Compound	Case	Theory	Remark	O–Mg bond length [angstrom]	Distance from surface O to the bonded Hf atom of the adsorbate [angstrom]
bare MgO(100)	surface O atom (bonded to 4 Mg, and to Hf of the adsorbate; 0.5 Å above the adsorbate-free surface's top heavy atom) beside intact adsorbed HfCl4, coverage 0.71 per nm²	r2SCAN+rVV10	a bond of the surface opens	2.30	1.92